LuBiIn$_2$Mo$_2$O$_{12}$ (P2/c, #13), temperature: 300 by Boltzmann equation in PET-MAD, on a structure that the potential relaxed and DFT didn't -> average phonon thermal conductivity at 300 K from Boltzmann transport with an ML potential 2.01 W m-1 K-1, mean phonon thermal conductivity κ$_{ph}$ at 300 K for isotopically pure material (Boltzmann transport, machine-learned force field) 2.02 W m-1 K-1, mean relative phonon linewidth at 300 K (BTE, machine-learning potential) 3.73 %, relative coherence contribution to the lattice thermal conductivity at 300 K (BTE, machine-learned potential) 25.58 %, relative contribution of four-phonon processes to the scattering of heat-carrying modes at 300 K, from the Boltzmann transport equation with a machine-learned potential 7.1 %, phonon mean free path at 50% cumulative lattice thermal conductivity at 300 K (BTE, machine-learning potential) 11.8 nm
TlSbO$_3$ (P6$_3$22, #182) by HSE06 hybrid DFT -> calculated energy gap 3.23 eV
Ta2N3 (P-4m2) by r²SCAN+rVV10 -> volume per atom 10.2 Å^3/atom
Tl$_2$O (P$\bar{3}$m1, #164) by HSE06 with spin-orbit coupling where it matters, averaged at 300 K -> HSE06 mean hole effective mass m$_h$* 0.25 m0
Pb3Sn (P63/m) by r²SCAN+rVV10 -> E$_{form}$ 0.06 eV per atom
Sr$_4$Ag$_2$HgCd$_3$V$_6$O$_{24}$ (C2/c, #15), temperature: 300 by r2SCAN meta-GGA -> phonon thermal conductivity along the c axis at 300 K from r2SCAN Boltzmann transport calculations 0.88 W m-1 K-1
Mg$_2$FeF$_6$ (P4$_2$/mnm, #136) by r²SCAN+U -> bulk modulus B$_0$ 107 GPa
Bi1 Ga1 H2 Zr6 (Fm-3m) by a learned potential, on a structure that the potential relaxed and DFT didn't -> volume after relaxation with a machine-learning interatomic potential instead of DFT 17.31 Å^3/atom, E$_f$ (MLIP energy and geometry, not DFT-relaxed) -0.388 eV per atom, MLIP energy above competing phases (MLIP-relaxed structure, no DFT relaxation) 106 meV per atom
ScInSe$_2$ (R$\bar{3}$m, #166), temperature: 600, bands: hse06, doping: 21 by r²SCAN's bands fitted to HSE06's (with spin-orbit coupling) -> signed HSE06+SOC energy gap of the underlying bands (negative = overlap) 0.51 eV
cubic ZrN, (1 0 0) surface plane by r2SCAN meta-GGA -> E$_{surf}$ 1.59 J/m²
Mg2PdAgGeSb (P21/m) by r²SCAN+rVV10, from the optical spectrum -> intraband plasma frequency 4.36 eV
Cs$_3$AlCH$_2$Te$_2$ (Pbca, #61) by r2SCAN meta-GGA -> theoretical density 3.95 g cm⁻³, decomposition energy (negative if stable) 49 meV per atom, cohesive energy per atom 3.27 eV per atom
Ta$_3$Os (P4/mmm, #123) by r2SCAN meta-GGA -> bulk modulus B$_0$ 255 GPa
LiVS$_2$ (C2/m, #12) by HSE06 hybrid DFT -> calculated direct gap E$_g$^dir 1.95 eV
CuHg$_2$AlSe$_4$ (I$\bar{4}$2m, #121) by HSE06 hybrid DFT -> E$_{form}$ -0.55 eV per atom
Ba$_8$Fe$_7$GaSi$_4$O$_{28}$ (P2, #3), compare: mixture by PBEsol against the same mixture relaxed again -> energy above the competing phase assemblage at the GGA-PBEsol level 25 meV per atom